InGa$_5$As$_3$Sb$_3$ (space group P3m1), +1.6% biaxial strain in the (0001) plane by PBEsol => average volume per atom 27 A^3/atom
In$_6$PSb$_5$ (space group C222), +2.25% shear strain between [100] and [010] by r2SCAN+SOC => calculated bandgap 0.0 eV